Task: estimate the HISS result for AgCuAsO4 [I-4] (remark: doubtful: it relaxed to a cell whose proportions differ from the given one's by over 8%).
Answer: elastic Debye temperature 291.0 K

Task: estimate the DFT-PBEsol result for Sc2AlSiGe [Imm2].
Answer: elastic Debye temperature 504.0 K

Task: estimate the DFT-PBEsol result for Nb₂PtAu [I4/mmm].
Answer: elastic Debye temperature 332.4 K

Task: estimate the SevenNet-l3i5 (machine-learned potential) result for Na₂LiTaO₄ [Cm].
Answer: elastic Debye temperature 320.5 K

Q: What does DFT-PBEsol give for Mg₂LaTaSe₆ [R3̄]?
A: The elastic Debye temperature is 244.5 K.

Q: What does DFT-PBEsol give for HgBe₅S₃Se₃ [P3m1]?
A: The elastic Debye temperature is 399.5 K.

Q: What does DFT-PBEsol give for Hf₃TaCN₃ [Immm]?
A: The elastic Debye temperature is 529.5 K.

Q: What does DFT-HSE06 give for TiNb₂CN₂ [P3m1]?
A: The elastic Debye temperature is 734.3 K.